Compound & System & Theory & Net magnetic moment [μB per atom] \\
\hline
Mn₃Sb & (111)-oriented slab, roughly 9 angstroms thick & PBEsol+SOC & 1.7 \\